tetragonal TaRuRhGa(1 0 0) in I-4m2, tetragonal, 4.1 Å film / PET-OMAD-S (machine-learned potential) / surface energy 2.2 J/m²
hexagonal CaCu₂Ge(10-10) in P6₃/mmc, hexagonal, 3.6 Å film / PET-MAD-S 1.6 (machine-learned potential) / surface energy 1.3 J/m²
chalcopyrite cadmium silicon arsenide, zirconium substituting for cadmium, 1 in 8 / DFT (PBEsol) / calculated widest gap near the Fermi level 0.635 eV / calculated gap between filled and empty levels 0.000 eV [expt.: undoped CdSiAs2 (chalcopyrite, I-42d): band gap = 1.55 eV]
monoclinic La₇RuPt₄ in Cm, monoclinic, nickel substituting for platinum (site 4 of 4), 1 in 12 / DFT (PBEsol) / substitution energy 1.7 eV
Sn2Si3C2Ge3 in I-4m2, In substituting for Si (next to 4 C), 1 in 15 / BEEF-vdW (remark: doubtful: it includes the strain energy of another functional's geometry) / substitution energy -1.1 eV
trigonal Hf₆In₂N(0001) in P-3m1, trigonal, 10.2 Å film / vdW-DF3-opt2 / work function 4.5 eV
rhombohedral MgBi₂Te₄ in R-3m, rhombohedral, freestanding sheet, 2 layers / HSE06+D3 / calculated band gap 1.3 eV
orthorhombic MnGa₂SbO₈ in Cmmm, orthorhombic / BEEF-vdW / density of states within about 0.4 eV of the Fermi level 0.289 states/eV per atom / spin polarisation near the Fermi level 68.88 % / largest spin moment on one atom 2.334 μB
Rb₂MnCu₂Te₄, (110) slab, about 8 Å thick (on the ordered crystal's own axes), with Se for the outermost Te / DFT (r2SCAN) / largest spin moment on one atom 3.687 μB
Ti4AlSiC2 in P-6m2 / DFT (PBEsol) / volume 13 Å³ per atom
cubic MgYPt₂(1 1 0) in Fm-3m, cubic, 4.7 Å film / mBEEF / work function 3.3 eV
orthorhombic SiGe(1 0 0) in Pnnm, orthorhombic, 11.1 Å film, hydrogen-capped / DFT (PBEsol) (remark: doubtful: the cell's symmetry or starting geometry may have kept it from a lower structure) / surface energy relative to the bulk and H2 molecules 0.534 J/m²
rhombohedral CoPdPt₂Se₆ in R-3, rhombohedral / vdW-DF-C09 / density of states within about 0.4 eV of the Fermi level 0.513 states/eV per atom / energy of mixing from CoPd3Se6 and CoPt3Se6 in the R-3 structure -39.99 meV/atom
cubic Fe₁₅Si in Pm-3m, cubic, neutral iron vacancy (site 1 of 4), 32-atom cell, Fe-rich / DFT (PBEsol) / defect formation energy 2.4 eV
orthorhombic Sc₃InN₄ in Pmmn, orthorhombic, tin substituting for scandium (site 2 of 3), 1 in 12 / DFT (r2SCAN) / lattice constant a 3.216 Å / lattice constant b 4.533 Å / lattice constant c 12.87 Å / mean distance from the doped site to its 6 nearest neighbours 2.240 Å / change in volume per atom 0.300 %
rhombohedral zinc telluride (ZnTe) in R-3m, rhombohedral / GLLB-SC / hole mass (harmonic mean over directions) 0.406 m_e [expt.: ZnTe (zincblende, F-43m): hole mass = 0.6 m_e]
Y4Ir2Pd in R-3m, (10-11) surface, 12.3 Å film / DFT-LDA (remark: doubtful: it includes the strain energy of another functional's geometry) / surface energy 1.5 J/m²
cubic ScHfIrRh in F-43m, cubic / r2SCAN+SOC / density of states within about 0.4 eV of the Fermi level 0.600 states/eV per atom
orthorhombic LaCoGe₂(0 0 1) in Cmcm, orthorhombic, 12.6 Å film / DFT (r2SCAN) / mean distance to the nearest neighbour 2.548 Å / distance between the film's outermost nuclei 10.74 Å / shortest distance between two atoms 2.319 Å
rhombohedral Na₂LiRh₃S₆ in R-3, rhombohedral / hybrid DFT (HSE06) / density 4.484 g/cm³ / mean distance to the nearest neighbour 2.476 Å / lattice constant a 6.182 Å / lattice constant c 18.59 Å / mean distance from Li to its 8 nearest neighbours 2.863 Å / mean distance from Na to its 8 nearest neighbours 2.884 Å
Ag2SiSe3 in P21/c / hybrid DFT (HSE06) / calculated widest gap near the Fermi level 1.719 eV / calculated gap between filled and empty levels 1.719 eV
NiBi4 in P4/nbm, (100) surface, 13.0 Å film / DFT-LDA / work function 4.1 eV
rhombohedral La₂AsTe(11-20) in R-3m, rhombohedral, 11.0 Å film / r2SCAN+SOC / work function 2.7 eV
Hf3Zr3C4N2 in P-3m1 / hybrid DFT (HSE06) / density of states within about 0.4 eV of the Fermi level 0.151 states/eV per atom
hexagonal Au₃Ag₂Bi₃ in P6₃/mcm, hexagonal, neutral gold-on-silver antisite defect, 32-atom cell, from the pure elements / r2SCAN-L (remark: doubtful: it includes the strain energy of another functional's geometry) / defect formation energy 0.1 eV
rhombohedral Sc₄RhPd₂Au in R-3m, rhombohedral, neutral palladium-on-gold antisite defect, 32-atom cell, from the pure elements / DFT (r2SCAN) / defect formation energy -0.1 eV
CrRh2Ni5 in Pbam, neutral Ni vacancy (site 3 of 3), 32-atom cell / DFT (PBEsol) / density of states within about 0.4 eV of the Fermi level 1.498 states/eV per atom / spin polarisation near the Fermi level -6.83 % / largest spin moment on one atom 0.331 μB
L12 Ni3Sn in Pm-3m, Lu substituting for Sn, 1 in 8 / HSEsol / density of states within about 0.4 eV of the Fermi level 0.466 states/eV per atom
NbMoS2Se2 in P-1 / hybrid DFT (HSE06) / density of states within about 0.4 eV of the Fermi level 0.362 states/eV per atom
orthorhombic Cu₃BiTe₄ in Fmm2, orthorhombic / DFT (PBEsol) / volume 28 Å³ per atom
tetragonal Y₃Al₂ in P4/mbm, tetragonal / r2SCAN+SOC / density of states within about 0.4 eV of the Fermi level 1.044 states/eV per atom
trigonal Hf₆CO₂ in P-31m, trigonal / DFT-LDA (remark: doubtful: it includes the strain energy of another functional's geometry) / energy of formation -1.5 eV per atom